Computed values

compound & symmetry & case & theory & remark & result \\
\hline
Nb$_3$Mo$_{13}$ & Pm-3m, cubic & neutral Mo vacancy defect (site 1 of 4), supercell of 32 atoms, under molybdenum-rich conditions & r²SCAN & doubtful & ΔE$_f$ 3.98 eV \\
Ca$_3$Mg$_2$In$_3$ & Immm, orthorhombic & (010) slab, 9.8 Å thick film & LDA & doubtful: it includes the strain energy of another functional's geometry & surface energy σ 0.83 J m⁻² \\
delta-TiN & - & Ti-site Pt, substituted fraction x = 1/27 & r²SCAN & - & length of lattice vector a 4.247 angstrom; doped-site bond distance d$_{avg}$, averaged over the 6 nearest neighbours 2.222 angstrom; change in average atomic volume 1.034 % \\
BaAu$_2$ZnIn & I-4m2, tetragonal & - & PBEsol & - & electronic DOS in a window of about ±0.2 eV centered on the Fermi energy 0.540 states/eV per atom \\
CsNpAgS3 & Cmcm & neutral Cs vacancy, 36-atom cell & PBEsol & doubtful: the result may have an error that comes from the set-up or the analysis & avg. 1NN radial relaxation around the defect (+ outward, − inward) -0.010 angstrom \\
BaNiO2 & Cmcm & (100) surface, 5.6 Å film & HSE06 & - & calculated lowest direct bandgap 1.921 eV \\
TaNbMo6 & P4/mmm & Hf substituting for Nb, 1 in 4 & mBEEF & - & electronic DOS in a window of about ±0.4 eV centered on the Fermi energy 0.544 states/eV per atom \\
Ti$_2$Pd$_2$Ni$_2$InAl & P-4m2, tetragonal & Pd-site Fe, substituted fraction x = 1/8 & HSE06 & doubtful: it includes the strain energy of another functional's geometry & substitutional energy 1.93 eV \\